First-principles data

Calculations on magnesium zirconate (MgZrO<sub>3</sub>) in Imma, no. 74 with HISS yield a calculated band gap E<sub>g</sub> of 5.7 eV.
Calculations on Nb<sub>2</sub>Ta in C2/m, no. 12 with DFT-LDA yield a DOS within ~0.2 eV of E<sub>F</sub> of 1.380 states/eV per atom and a mean magnitude of the group velocity on the Fermi surface of 4.848 10⁵ m/s.
Calculations on AsGaIn<sub>2</sub>N<sub>2</sub> in P3m1, no. 156 ([1-100]–[11-20] shear strain: +3%) with MACE-MPA-0 (machine-learned potential) (remark: without LO-TO splitting) yield an ω<sub>max</sub>(Γ) of 535 cm⁻¹.
With DFT (r2SCAN), we obtain for GaNaSe<sub>2</sub> in P-3m1, no. 164 a volume per atom of 21 Å^3/atom.
With GW (G0W0@r²SCAN), we obtain for Al<sub>2</sub>GeN<sub>4</sub>Zn in Pm, no. 6 (in the unit cell of ZnAl<sub>2</sub>SnN<sub>4</sub>) a calculated band gap E<sub>g</sub> of 2.8 eV.
Calculations on NiCuGa in Amm2 with SevenNet-l3i5 (machine-learned potential) yield a volume per atom of 14 Å^3/atom.
Calculations on Al2 C1 Mn2 Y1 in P4/mmm with PET-OMat-S (machine-learned potential) yield a volume per atom of 14 Å^3/atom.
Calculations on Ag<sub>2</sub>Cu<sub>3</sub>Ir in P-3m1, no. 164 with MACE-MPA-0 (machine-learned potential) yield an elastic stiffness c44 of 34.74 GPa, a Poisson's ratio ν<sub>H</sub> in the Hill approximation of 0.337, a polycrystalline longitudinal sound velocity of 4.130 km s⁻¹, a v<sub>t</sub> (polycrystal) of 2.048 km s⁻¹ and a Θ<sub>D</sub> (elastic) of 280.4 K.
Calculations on SrZn2O3 in Immm with DFT (r2SCAN) yield a volume per atom of 12 Å^3/atom.
With DFT (r2SCAN), we obtain for AsGaInN in R3m, no. 160 (-2% (0001) biaxial strain) (remark: without LO-TO splitting) an ω<sub>max</sub>(Γ) of 573 cm⁻¹.
When unstrained AlAs (F-43m) is measured, the smallest direct gap is 3.13 eV (Γ point). With MS2, we obtain for cubic aluminum arsenide ([001]–[110] shear strain: +1.5%) a calculated lowest direct band-gap energy E<sub>dir</sub> of 2.656 eV.
With PET-OMAD-S (machine-learned potential), we obtain for AgS<sub>2</sub>Y in C2, no. 5 a volume per atom of 21 Å^3/atom.
Calculations on ordered Cd<sub>0.75</sub>Zn<sub>0.25</sub>S in Pmm2, no. 25 with Stillinger-Weber (force field) yield a volume per atom of 23 Å^3/atom.
Calculations on ordered Sc<sub>0.25</sub>In<sub>0.25</sub>Al<sub>0.5</sub>N in P-4m2, no. 115 with PET-OMat-S+D3(BJ) (machine-learned potential) yield a ΔH<sub>f</sub> of -1.1 eV atom⁻¹.
Calculations on Cr<sub>2</sub>MoV<sub>3</sub>W<sub>2</sub> in I4mm, no. 107 with DFT (r2SCAN) yield a volume per atom of 14 Å^3/atom.
With r²SCAN+SOC, we obtain for Cu<sub>3</sub>In<sub>2</sub> in P-3m1, no. 164 a volume per atom of 17 Å^3/atom.
Calculations on Ti6HfNb2In3 in Cmmm (+2.4% biaxial strain in the (001) plane, other dimensions held) with DFT (r2SCAN) yield a lowest zone-center optical phonon frequency (negative if imaginary) of 31.73 cm⁻¹.
Calculations on Au<sub>2</sub>Cu<sub>3</sub> in R-3m, no. 166 with optB88-vdW yield a DOS within ~0.2 eV of E<sub>F</sub> of 0.296 states/eV per atom.
Calculations on Ti2AlC in R-3m (-1.5% biaxial strain in the (11-20) plane) with DFT-LDA yield a DOS within ~0.2 eV of E<sub>F</sub> of 0.361 states/eV per atom, a mean magnitude of the group velocity on the Fermi surface of 3.956 10⁵ m/s, a strain energy per atom of 6.670 meV per atom and an average in-plane stress (tensile positive) of -5.478 GPa.
Calculations on IrZr<sub>2</sub> in I4/mcm, no. 140 with rev-vdW-DF2 yield a DOS within ~0.2 eV of E<sub>F</sub> of 1.198 states/eV per atom.
Calculations on Rh2O3(II)-type gallium(III) oxide with DFT (r2SCAN) yield a lowest zone-center optical phonon frequency (negative if imaginary) of 139.1 cm⁻¹.
With LAK, we obtain for Ba<sub>3</sub>NPt in Pm-3m, no. 221 a ΔH<sub>f</sub> of -0.6 eV atom⁻¹.
Calculations on MoNbPd in P4/nmm, no. 129 (-1% (001) biaxial strain) with DFT (r2SCAN) yield an out-of-plane strain ε<sub>⊥</sub> for the (001) orientation of 1.125 %.
With TASK, we obtain for Bi<sub>2</sub>O<sub>6</sub>Ra in P-31m, no. 162 a hole conductivity effective mass (directional harmonic mean) of 1.818 m_0.
When unstrained KNbO3 (Amm2) is measured, the electronic permittivity is 4.69 and the refractive index is 2.33 (at 633 nm). Calculations on orthorhombic perovskite potassium niobium oxide ((010)-plane biaxial strain: +1.6%, cell clamped out of plane) with DFT (PBEsol) yield a lowest zone-center optical phonon frequency (negative if imaginary) of -171.4 cm⁻¹, an orientationally averaged electronic relative permittivity ε<sub>r</sub>,∞ of 5.415 and a mean long-wavelength refractive index of 2.327.
With MACE-MPA-0 (machine-learned potential), we obtain for Al<sub>5</sub>Co<sub>4</sub>Ru in P4/mmm, no. 123 (remark: without LO-TO splitting) an ω<sub>max</sub>(Γ) of 368 cm⁻¹.
Calculations on V4GaSiC2 in P-6m2 with hybrid DFT (HSE06) yield a volume per atom of 11 Å^3/atom.
Calculations on ordered CdS<sub>0.4</sub>Se<sub>0.4</sub>Te<sub>0.2</sub> in I-4m2, no. 119 with hybrid DFT (HSE06) yield a ΔH<sub>f</sub> of -0.7 eV atom⁻¹.
Calculations on Ti2SSeTe2 in P3m1 with rVV10 yield a lowest zone-center optical phonon frequency (negative if imaginary) of 16.53 cm⁻¹.
With HSE12, we obtain for MoSi2-type AlAu<sub>2</sub> (+0.5% (001) biaxial strain) a DOS within ~0.2 eV of E<sub>F</sub> of 0.202 states/eV per atom, a mean magnitude of the group velocity on the Fermi surface of 13.49 10⁵ m/s, a strain energy per atom of 0.462 meV per atom and an average in-plane stress (tensile positive) of 0.888 GPa.
Calculations on InTi<sub>3</sub> in Pmmn, no. 59 with DFT-LDA (remark: doubtful: it includes the strain energy of another functional's geometry) yield a structural energy difference relative to the Pm-3m form of 2.55 meV per atom.
With DFT (PBEsol), we obtain for L12 Rh<sub>3</sub>Zr (remark: without LO-TO splitting) an ω<sub>max</sub>(Γ) of 215 cm⁻¹.